crystal, symmetry, method, result
YSBr, No. 59, "r²SCAN, averaged at 300 K", mean hole effective mass mh* 0.65 m0
SnP₂S₆, No. 146, "r²SCAN, averaged at 300 K", mean hole effective mass mh* 1.33 m0
CsTaS₃ (cesium tantalum sulfide), No. 186, "r²SCAN+rVV10, averaged at 300 K", mean hole effective mass mh* 1.24 m0
ZnGeO₃, No. 167, "a calculation of effective masses (r²SCAN on HSE06's structure, without spin-orbit coupling)", mean hole effective mass mh* 2.48 m0; DOS effective mass of electrons mde 0.25 m0; electron effective mass in the lightest direction 0.25 m0; m*e along the heaviest axis 0.25 m0; vertical energy gap from the conduction band edge to the next band up 3.59 eV; DOS effective mass md* for holes 4.40 m0
RaCd₂As₂ (radium cadmium arsenide), No. 164, "r²SCAN+rVV10, averaged at 300 K", mean hole effective mass mh* 0.25 m0
α-ZrNI, -, "r²SCAN+D4, averaged at 300 K", mean hole effective mass mh* 0.47 m0
AgGaTeSe, No. 33, "r²SCAN+rVV10, averaged at 300 K", mean hole effective mass mh* 0.46 m0
LiSnI₃ (lithium tin iodide), No. 44, "r²SCAN+rVV10, averaged at 300 K", mean hole effective mass mh* 0.50 m0
Sr₂YPaO₆ (strontium yttrium protactinium oxide), No. 225, "r²SCAN, averaged at 300 K", mean hole effective mass mh* 1.01 m0
InGa₂Se₃ (indium gallium selenide), No. 8, "r²SCAN, averaged at 300 K", mean hole effective mass mh* 0.49 m0
TaNbSe2Cl2, Pmn21, "r²SCAN, averaged at 300 K", mean hole effective mass mh* 0.69 m0
MgAl3Te4I, P3m1, "r²SCAN+rVV10, without spin-orbit coupling, averaged at 300 K", mean hole effective mass mh* 1.72 m0
SnGeI₄, No. 13, "a calculation of effective masses (r²SCAN on HSE06+D3's structure, without spin-orbit coupling)", mean hole effective mass mh* 0.90 m0; DOS effective mass of electrons mde 0.41 m0; electron effective mass in the lightest direction 0.25 m0; m*e along the heaviest axis 1.39 m0; vertical energy gap from the conduction band edge to the next band up 0.50 eV; DOS effective mass md* for holes 2.15 m0
KCu₂TaSe₄ (potassium copper tantalum selenide), No. 40, "r²SCAN+rVV10, averaged at 300 K", mean hole effective mass mh* 1.20 m0
α-Cr₂O₃, -, "r²SCAN+U+rVV10, averaged at 300 K", mean hole effective mass mh* 5.32 m0
PdIBr, I41, "r²SCAN+rVV10, averaged at 300 K", mean hole effective mass mh* 2.86 m0
scheelite-type AgReO₄, -, "r²SCAN+rVV10, averaged at 300 K", mean hole effective mass mh* 3.28 m0
monoclinic InGaO₃, No. 12, "a calculation of effective masses (r²SCAN on HSE06's structure, without spin-orbit coupling)", mean hole effective mass mh* 3.84 m0; DOS effective mass of electrons mde 0.24 m0; electron effective mass in the lightest direction 0.24 m0; m*e along the heaviest axis 0.26 m0; vertical energy gap from the conduction band edge to the next band up 3.88 eV; DOS effective mass md* for holes 12.56 m0
CrSCl, I41md, "r²SCAN+rVV10, averaged at 300 K", mean hole effective mass mh* 4.09 m0
Na₂MgSnS₄ (sodium magnesium tin sulfide), No. 10, "r²SCAN, averaged at 300 K", mean hole effective mass mh* 1.17 m0
AlSbO₄, No. 13, "a calculation of effective masses (r²SCAN on HSE06's structure, without spin-orbit coupling)", mean hole effective mass mh* 2.93 m0; DOS effective mass of electrons mde 0.34 m0; electron effective mass in the lightest direction 0.32 m0; m*e along the heaviest axis 0.39 m0; vertical energy gap from the conduction band edge to the next band up 2.81 eV; DOS effective mass md* for holes 7.13 m0
Ba3H4S5, P-3m1, "a calculation of effective masses (r²SCAN on HSE06+D3's structure, without spin-orbit coupling)", mean hole effective mass mh* 2.70 m0; DOS effective mass of electrons mde 2.00 m0; electron effective mass in the lightest direction 0.71 m0; m*e along the heaviest axis 1.95 m0; vertical energy gap from the conduction band edge to the next band up 0.78 eV; DOS effective mass md* for holes 4.02 m0
BPSe₄, No. 23, "r²SCAN, averaged at 300 K", mean hole effective mass mh* 1.24 m0
LiTaS₃ (lithium tantalum sulfide), No. 161, "r²SCAN, averaged at 300 K", mean hole effective mass mh* 0.84 m0
ZrGeTe₄, No. 36, "a calculation of effective masses (r²SCAN on HSE06+D3's structure, without spin-orbit coupling)", mean hole effective mass mh* 0.51 m0; DOS effective mass of electrons mde 0.63 m0; electron effective mass in the lightest direction 0.31 m0; m*e along the heaviest axis 0.41 m0; vertical energy gap from the conduction band edge to the next band up 0.00 eV; DOS effective mass md* for holes 0.60 m0
alpha-TiNBr, Pmmn, "r²SCAN, averaged at 300 K", mean hole effective mass mh* 0.38 m0
tetragonal SiS₂, -, "r²SCAN+rVV10, averaged at 300 K", mean hole effective mass mh* 1.29 m0
NaYI₄ (sodium yttrium iodide), No. 10, "r²SCAN, averaged at 300 K", mean hole effective mass mh* 1.37 m0
RbAg3Te2, C2/m, "r²SCAN+rVV10, averaged at 300 K", mean hole effective mass mh* 0.51 m0
rock-salt AgCl, Fm-3m, "r²SCAN, averaged at 300 K", mean hole effective mass mh* 0.81 m0
SrSn₃Se₄ (strontium tin selenide), No. 160, "r²SCAN+rVV10, averaged at 300 K", mean hole effective mass mh* 0.10 m0
Cs2Hg3Ge2S8, P-1, "r²SCAN+rVV10, averaged at 300 K", mean hole effective mass mh* 1.78 m0